Computed values

## reaction 9/2 [Cu(Me-amd)]2(g) + 13 Al(CH3)3(g) → Cu9Al4(s) + 9 Al(Me-amd)(CH3)2(g) + 21 CH3(g), Me-amd: N,N'-dimethylacetamidinate
r2SCAN+rVV10//rev-vdW-DF2 results
remark: this method missed its lab check, putting depositions too far uphill
electronic reaction energy: 11.03 eV
reaction free energy with each gas at 1 bar (200 °C): 0.88 eV
reaction free energy with each gas at 1 bar (300 °C): -0.90 eV
reaction free energy with each gas at 1 bar (400 °C): -2.67 eV

## the reaction Ni(PF3)4(g) + Al(CH3)3(g) → NiAl(s) + 4 PF3(g) + 3/2 C2H6(g)
r2SCAN+rVV10//rev-vdW-DF2 results
remark: this method missed its lab check, putting depositions too far uphill
electronic reaction energy: 0.33 eV
reaction free energy with each gas at 1 bar (200 °C): -2.01 eV
reaction free energy with each gas at 1 bar (300 °C): -2.46 eV
reaction free energy with each gas at 1 bar (400 °C): -2.90 eV

## reaction RuH2(PF3)4(g) + 1/2 [AlCl3]2(g) + 1/2 H2(g) → RuAl(s) + 4 PF3(g) + 3 HCl(g)
RPBE//rev-vdW-DF2 results
remark: this method missed its lab check, putting depositions too far uphill
electronic reaction energy: 3.75 eV
reaction free energy with each gas at 1 bar (200 °C): -0.14 eV
reaction free energy with each gas at 1 bar (300 °C): -0.88 eV
reaction free energy with each gas at 1 bar (400 °C): -1.62 eV

## the reaction MoI4(g) + 6 SiH3Cl(g) → MoSi2(s) + SiI4(g) + 3 SiCl2(g) + 9 H2(g)
r2SCAN+rVV10//rev-vdW-DF2 results
remark: this method missed its lab check, putting depositions too far uphill
electronic reaction energy: 1.75 eV
reaction free energy with each gas at 1 bar (200 °C): -1.72 eV
reaction free energy with each gas at 1 bar (300 °C): -2.35 eV
reaction free energy with each gas at 1 bar (400 °C): -2.99 eV

## reaction Rh(CH2CHCH2)3(g) + AlCl3(g) + 3 H2(g) → RhAl(s) + 3 CH3CHCH2(g) + 3 HCl(g)
optB88-vdW//rev-vdW-DF2 results
remark: this method missed its lab check, putting depositions too far uphill
electronic reaction energy: -0.83 eV
reaction free energy with each gas at 1 bar (200 °C): -1.76 eV
reaction free energy with each gas at 1 bar (300 °C): -2.00 eV
reaction free energy with each gas at 1 bar (400 °C): -2.23 eV

## reaction Ru(C2H5)Cp(CO)2(g) + 2 HCHO(g) → Ru(s) + 7/2 C2H2(g) + 4 CO(g) + 7/2 H2(g)
rev-vdW-DF2 results
remark: this method missed its lab check, putting depositions too far uphill
electronic reaction energy: 10.90 eV
reaction free energy with each gas at 1 bar (200 °C): 4.33 eV
reaction free energy with each gas at 1 bar (300 °C): 3.18 eV
reaction free energy with each gas at 1 bar (400 °C): 2.02 eV

## the reaction Rh(Me-amd)(CO)2(g) + N2H4(g) → Rh(s) + 4 HCN(g) + 2 CO(g) + 9/2 H2(g), Me-amd: N,N'-dimethylacetamidinate
r2SCAN+rVV10//rev-vdW-DF2 results
remark: this method missed its lab check, putting depositions too far uphill
electronic reaction energy: 8.05 eV
reaction free energy with each gas at 1 bar (200 °C): 1.13 eV
reaction free energy with each gas at 1 bar (300 °C): -0.03 eV
reaction free energy with each gas at 1 bar (400 °C): -1.19 eV

## the reaction Ni(CH2CHCH2)Cp(g) + 2 SiH3Cl(g) → NiSi(s) + 8/5 CpH(g) + SiCl2(g) + 16/5 H2(g)
optB88-vdW//rev-vdW-DF2 results
remark: this method missed its lab check, putting depositions too far uphill
electronic reaction energy: 0.05 eV
reaction free energy with each gas at 1 bar (200 °C): -1.75 eV
reaction free energy with each gas at 1 bar (300 °C): -2.08 eV
reaction free energy with each gas at 1 bar (400 °C): -2.41 eV

## reaction 3 MoO2I2(g) + 4 CO(g) → Mo(s) + 2 MoOI3(g) + 4 CO2(g)
RPBE//rev-vdW-DF2 results
remark: this method missed its lab check, putting depositions too far uphill
electronic reaction energy: -2.25 eV
reaction free energy with each gas at 1 bar (200 °C): -1.05 eV
reaction free energy with each gas at 1 bar (300 °C): -0.86 eV
reaction free energy with each gas at 1 bar (400 °C): -0.68 eV

## reaction Sc(MeCp)3(g) + 3 Al(CH3CH(CH2)CH3)3(g) → Al3Sc(s) + 3 cyclo[C(CH2)CHCHCHCH](g) + 9 CH3C(CH2)CH3(g) + 6 H2(g)
rev-vdW-DF2 results
remark: this method missed its lab check, putting depositions too far uphill
electronic reaction energy: 11.64 eV
reaction free energy with each gas at 1 bar (200 °C): 0.11 eV
reaction free energy with each gas at 1 bar (300 °C): -1.92 eV
reaction free energy with each gas at 1 bar (400 °C): -3.95 eV

## reaction NbI5(g) + 13/4 SiH2Cl2(g) → NbSi2(s) + 5/4 SiI4(g) + 13/2 HCl(g)
RPBE//rev-vdW-DF2 results
remark: this method missed its lab check, putting depositions too far uphill
electronic reaction energy: 3.19 eV
reaction free energy with each gas at 1 bar (200 °C): 1.16 eV
reaction free energy with each gas at 1 bar (300 °C): 0.76 eV
reaction free energy with each gas at 1 bar (400 °C): 0.36 eV

## the reaction Ir(acac)(CO)2(g) + AlH(CH3)2(g) → IrAl(s) + CH3C(O)CHCCH2(g) + 1/3 CH3CCH(g) + 3 CO(g) + 10/3 H2(g), acac: acetylacetonate
RPBE//rev-vdW-DF2 results
remark: this method missed its lab check, putting depositions too far uphill
electronic reaction energy: 3.54 eV
reaction free energy with each gas at 1 bar (200 °C): -0.73 eV
reaction free energy with each gas at 1 bar (300 °C): -1.47 eV
reaction free energy with each gas at 1 bar (400 °C): -2.21 eV

## the reaction 3 Mo(PF3)6(g) + SiCl4(g) + 2 H2(g) → Mo3Si(s) + 18 PF3(g) + 4 HCl(g)
RPBE//rev-vdW-DF2 results
remark: this method missed its lab check, putting depositions too far uphill
electronic reaction energy: 7.04 eV
reaction free energy with each gas at 1 bar (200 °C): -6.92 eV
reaction free energy with each gas at 1 bar (300 °C): -9.57 eV
reaction free energy with each gas at 1 bar (400 °C): -12.15 eV

## reaction 9/2 Mo3Si(s) + Mo(PF3)6(g) → 17/4 Mo3P(s) + 7/4 MoP(s) + 9/2 SiF4(g)
rev-vdW-DF2 results
remark: this method missed its lab check, putting depositions too far uphill
electronic reaction energy: -14.88 eV
reaction free energy with each gas at 1 bar (200 °C): -17.51 eV
reaction free energy with each gas at 1 bar (300 °C): -18.01 eV
reaction free energy with each gas at 1 bar (400 °C): -18.50 eV

## reaction Ir(MeCp)(cod)(g) + 9/2 CH3OH(g) → Ir(s) + 7 C2H4(g) + 9/2 HCHO(g), cod: 1,5-cyclooctadiene
r2SCAN+rVV10//rev-vdW-DF2 results
remark: this method missed its lab check, putting depositions too far uphill
electronic reaction energy: 7.71 eV
reaction free energy with each gas at 1 bar (200 °C): 1.97 eV
reaction free energy with each gas at 1 bar (300 °C): 0.95 eV
reaction free energy with each gas at 1 bar (400 °C): -0.06 eV

## the reaction 5 TaF5(g) + 37/4 SiCl4(g) + 37/2 H2(g) → Ta5Si3(s) + 25/4 SiF4(g) + 37 HCl(g)
optB88-vdW//rev-vdW-DF2 results
remark: this method missed its lab check, putting depositions too far uphill
electronic reaction energy: 20.56 eV
reaction free energy with each gas at 1 bar (200 °C): 13.34 eV
reaction free energy with each gas at 1 bar (300 °C): 11.79 eV
reaction free energy with each gas at 1 bar (400 °C): 10.27 eV